Simulation summary

## monoclinic Cs2Mo3O10 (#15)
HSE results
theoretical band gap: 5.08 eV

## monoclinic Cd3In2Te6 (#5)
HSE results
theoretical band gap: 1.47 eV
measured: Cd3In2Te6 (phase not stated): band gap = 1.3 eV (single crystal)

## rhombohedral strontium hexafluorosilicate (#166)
HSE results
theoretical band gap: 10.19 eV

## half-Heusler NbIrGe
HSE results
theoretical band gap: 1.30 eV

## triclinic CuIn3Al8Sb12 (#1)
HSE results
theoretical band gap: 0.00 eV

## orthorhombic ScSbS3 (#62)
HSE results
theoretical band gap: 2.11 eV

## tetragonal aluminum niobate (#113)
HSE results
theoretical band gap: 3.72 eV

## SmSb3Se6 (P21/m)
HSE results
remark: 4f levels left out
theoretical band gap: 1.12 eV

## parakeldyshite (Na2ZrSi2O7) (#2)
HSE results
theoretical band gap: 6.51 eV

## trigonal Mg2In2S5 (#164)
HSE results
theoretical band gap: 2.16 eV

## monoclinic Ag2HgGeTe2S2 (#5)
DD-RSH-CAM with spin-orbit coupling results
theoretical band gap: 1.15 eV

## rhombohedral AuAl31O48 (#146)
HSE results
theoretical band gap: 2.54 eV